Within r2SCAN with HSE06 band edges, Al vacancy in chalcopyrite AgAlS2 (I-42d) is found to have a number of unpaired electrons in the +2 charge state of 1, a number of unpaired electrons in the +1 charge state of 0.00, a number of unpaired electrons in the 0 charge state of 1, a number of unpaired electrons in the -1 charge state of 2, a number of unpaired electrons in the -2 charge state of 1 and a number of unpaired electrons in the -3 charge state of 0.00.
N on S's site in Ba2SeS (R-3m) was studied in r2SCAN+rVV10 with HSE06 band edges, where its number of unpaired electrons in the +2 charge state equals 1, its number of unpaired electrons in the +1 charge state equals 0.00, its number of unpaired electrons in the 0 charge state equals 1 and its number of unpaired electrons in the -1 charge state equals 0.00.
Se on Cd's site in CdZnSe2 (Cm) (site 2a at 0 0 0) was studied in r2SCAN+rVV10 with HSE06 band edges, where its number of unpaired electrons in the +2 charge state equals 0.00, its number of unpaired electrons in the +1 charge state equals 1, its number of unpaired electrons in the 0 charge state equals 0.00, its number of unpaired electrons in the -1 charge state equals 1 and its number of unpaired electrons in the -2 charge state equals 0.00.
Within r2SCAN with HSE06 band edges, the Au_{Al} defect in AlN (aluminum nitride) is found to have a number of unpaired electrons in the +2 charge state of 2, a number of unpaired electrons in the +1 charge state of 3, a number of unpaired electrons in the 0 charge state of 2, a number of unpaired electrons in the -1 charge state of 1 and a number of unpaired electrons in the -2 charge state of 0.00.
The V_{Sc} defect in ordered Sc0.25Al0.75N (Cm, No. 8) was studied in r2SCAN with HSE06 band edges (remark: further charges may be stable), where its number of unpaired electrons in the +3 charge state equals 0.00, its number of unpaired electrons in the +2 charge state equals 1, its number of unpaired electrons in the 0 charge state equals 3, its number of unpaired electrons in the -1 charge state equals 2, its number of unpaired electrons in the -2 charge state equals 1 and its number of unpaired electrons in the -3 charge state equals 0.00.
The V_{F} defect in PNF2 (Cmc21, No. 36) was studied in r2SCAN+rVV10 with HSE06 band edges (remark: further charges may be stable), where its number of unpaired electrons in the +1 charge state equals 0.00, its number of unpaired electrons in the 0 charge state equals 1 and its number of unpaired electrons in the -1 charge state equals 0.00.
The Ni_{Ag} defect in Ag3NSeO3 (R3c, No. 161) was studied in r2SCAN with HSE06 band edges, where its number of unpaired electrons in the +1 charge state equals 2 and its number of unpaired electrons in the 0 charge state equals 1.
The V_{O} defect in ordered PbZr0.5Ti0.5O3 (P4mm, No. 99) (4d site at (0.26, 0.26, 0.35)) was studied in r2SCAN with HSE06 band edges (remark: further charges may be stable), where its number of unpaired electrons in the +2 charge state equals 0.00, its number of unpaired electrons in the +1 charge state equals 1 and its number of unpaired electrons in the 0 charge state equals 0.00.
The N_{O} defect in Mg3Al14O24 (Cm, No. 8) (position 2a, x/a = 0.92, y/b = 0, z/c = 0.3) was studied in r2SCAN with HSE06 band edges, where its number of unpaired electrons in the 0 charge state equals 1 and its number of unpaired electrons in the -1 charge state equals 0.00.
Within r2SCAN+rVV10 with HSE06 band edges, the Al_{i} defect in 2H-tungsten disulfide (P63/mmc, No. 194) (remark: further charges may be stable) is found to have a number of unpaired electrons in the +3 charge state of 0.00, a number of unpaired electrons in the +2 charge state of 1 and a number of unpaired electrons in the +1 charge state of 0.00.
Within r2SCAN+rVV10 with HSE06 band edges, the V_{K} defect in K5AgO2S (P4/mmm, No. 123) (position 1a, x/a = 0, y/b = 0, z/c = 0) (remark: further charges may be stable) is found to have a number of unpaired electrons in the 0 charge state of 1 and a number of unpaired electrons in the -1 charge state of 0.00.
Within r2SCAN+rVV10 with HSE06 band edges, the K_{B} defect in h-boron nitride (P63/mmc, No. 194) is found to have a number of unpaired electrons in the +1 charge state of 3, a number of unpaired electrons in the 0 charge state of 2, a number of unpaired electrons in the -1 charge state of 1 and a number of unpaired electrons in the -2 charge state of 0.00.
The Mn_{Sn} defect in α-tin selenide was studied in r2SCAN+rVV10 with HSE06 band edges, where its number of unpaired electrons in the 0 charge state equals 5.
The N_{As} defect in Ti2Ir2BiAs (Pm, No. 6) (position 1a, x/a = 0.99, y/b = 0, z/c = 0.51) was studied in r2SCAN with HSE06 band edges (remark: further charges may be stable), where its number of unpaired electrons in the 0 charge state equals 0.00, its number of unpaired electrons in the -1 charge state equals 1, its number of unpaired electrons in the -2 charge state equals 0.00 and its number of unpaired electrons in the -3 charge state equals 1.
Within r2SCAN+rVV10 with HSE06 band edges, Te on In's site in ScInTe3 (Cmc21) is found to have a number of unpaired electrons in the +1 charge state of 0.00, a number of unpaired electrons in the 0 charge state of 1 and a number of unpaired electrons in the -1 charge state of 0.00.
The As_{Cu} defect in aktashite (Cu6Hg3As4S12) (9b site (0.03, 0.6, 0)) was studied in r2SCAN with HSE06 band edges (remark: further charges may be stable), where its number of unpaired electrons in the +2 charge state equals 0.00, its number of unpaired electrons in the +1 charge state equals 1 and its number of unpaired electrons in the 0 charge state equals 0.00.